{"compound": "V_O in amorphous In-Sn-O (In:Sn = 9:1 at. ratio)", "system": "mean over 4 sites with 3 In + 1 Sn around the O site", "method": "HSE06", "remark": "a learned potential made the glass; not checked against measurements; the RPA puts such levels lower in energy; some of its traps are shallow in r2SCAN, and may ionise in a larger cell; leaves out sites that trap nothing; at some sites another trap is over 1 eV lower", "transition level below conduction band (+2/0) [eV]": -0.76}
{"compound": "a-Ga2O3:O_i", "system": "at a site where it rests at charge 0 as a peroxide ion, with O bonded to Ga at 1.95 Å, Ga at 1.97 Å, and O bonded to Ga at 1.91 Å, Ga at 2.03 Å", "method": "DD-PBE0", "remark": "a learned potential made the glass; not checked against measurements, and a related check on crystals missed; a single hole may be bound too weakly; one site in one model; includes a lasting rearrangement of the glass", "transition level below conduction band (-1/-2) [eV]": 2.59, "transition level above valence band (-1/-2) [eV]": 2.29}